First-principles data

Y<sub>5</sub>ZrSb<sub>6</sub> [C2/m, no. 12]
functional: DFT (r2SCAN)
cell length a: 7.519 angstrom
lattice constant b: 13.01 angstrom
cell parameter along the c axis: 7.512 angstrom

MgHg<sub>2</sub>Te<sub>3</sub> [Cm, no. 8], iodine-on-tellurium substitution (I<sub>Te</sub>) (next to 2 Hg and 2 Mg), 1/18 substitution
functional: DFT (r2SCAN)
cell length a: 8.077 angstrom
lattice constant b: 13.95 angstrom
cell parameter along the c axis: 7.571 angstrom
avg. dopant–NN distance (4 neighbors): 3.174 angstrom
ΔV<sub>atom</sub>/V<sub>atom</sub>: 1.763 %

Nb<sub>18</sub>SeS<sub>17</sub> [R3m, no. 160]
functional: DFT (r2SCAN)
cell length a: 9.924 angstrom
cell parameter along the c axis: 19.95 angstrom

hexagonal WC [P-6m2], Se substituting for C, 1 in 18
functional: DFT (r2SCAN)
cell length a: 2.942 angstrom
cell parameter along the c axis: 2.865 angstrom
avg. dopant–NN distance (6 neighbors): 2.360 angstrom
ΔV<sub>atom</sub>/V<sub>atom</sub>: 3.110 %

KLa<sub>2</sub>TaO<sub>6</sub> [C2/m, no. 12]
functional: DFT (r2SCAN)
cell length a: 12.78 angstrom
lattice constant b: 5.793 angstrom
cell parameter along the c axis: 8.892 angstrom

nickel germanate (Ni<sub>2</sub>GeO<sub>4</sub>) [Fd-3m, no. 227], chromium-on-germanium substitution (Cr<sub>Ge</sub>), 1/4 substitution
functional: DFT (r2SCAN)
cell length a: 8.224 angstrom
avg. dopant–NN distance (4 neighbors): 1.807 angstrom
ΔV<sub>atom</sub>/V<sub>atom</sub>: 0.058 %

Ti<sub>8</sub>Ta<sub>2</sub>C<sub>5</sub> [P-1, no. 2], vanadium-on-titanium substitution (site 2 of 4), 1/16 substitution
functional: DFT-PBEsol
cell length a: 3.055 angstrom
lattice constant b: 5.915 angstrom
cell parameter along the c axis: 10.99 angstrom
avg. dopant–NN distance (3 neighbors): 2.009 angstrom
ΔV<sub>atom</sub>/V<sub>atom</sub>: -0.825 %

Ta<sub>2</sub>WMo [F-43m, no. 216]
functional: DFT (r2SCAN)
cell length a: 6.438 angstrom